Computed values

Compound & Symmetry & Case & Theory & Remark & Result \\
\hline
zirconium disilicide & C2/c & substitutional vanadium on the zirconium site, 1 in 10 & r2SCAN & - & substitution energy 2.0 eV \\
Co3PdNi & R3m & - & PBEsol & - & lattice constant a 2.542 Å; lattice constant c 30.61 Å; density 9.942 g/cm³; mean distance to the nearest neighbour 2.450 Å; shortest distance between two atoms 2.424 Å \\
Ag1 Au9 In2 & P4/mmm & - & r2SCAN & - & lattice constant a 4.205 Å; lattice constant c 12.26 Å \\
N1 Sc2 Zn1 (001) surface & Cmcm & 8.8 Å film & r²SCAN+D3(BJ) & - & density of states within about 0.2 eV of the Fermi level 0.667 states/eV per atom \\
dicalcium nitride & R-3m & substitutional carbon on the nitrogen site, 1 in 16 & PBEsol & - & density of states within about 0.4 eV of the Fermi level 0.336 states/eV per atom \\
C1 N2 Nb2 W1 & P-6m2 & substitutional sulfur on the nitrogen site, 1 in 8 & optB88-vdW & doubtful: it includes the strain energy of another functional's geometry & substitution energy 2.3 eV \\
HfTaNb2S8 & - & Te substituting for S (next to 2 Nb and 1 Ta) in a sheet, 1 in 24 & r²SCAN+SOC & doubtful & work function 5.5 eV \\
Ag1 Cu1 La2 & Pmn21 & - & r2SCAN & - & formation energy -0.2 eV per atom \\
Nb8 V1 & I4/mmm & neutral niobium monovacancy (8-fold site), 27-atom cell, V-rich & OFR2 & doubtful: it includes the strain energy of another functional's geometry & formation energy 2.8 eV \\
Ag1 F6 V1 & P42/mcm & neutral vanadium antisite on the silver site, 32-atom cell & DD-PBE0 & - & calculated gap between filled and empty levels 2.688 eV; net spin moment of the cell 4 μB; largest spin moment on one atom 1.613 μB \\
Ca2Cu3ZnGa4 & P-4m2 & Ge substituting for Ga (site 3 of 3), 1 in 16 & PBEsol & - & density of states within about 0.4 eV of the Fermi level 0.410 states/eV per atom \\
Hf1 O6 Ti2 & P1 & neutral interstitial lithium atom, 36-atom cell & TASK & - & net spin moment of the cell 1 μB; largest spin moment on one atom 0.752 μB \\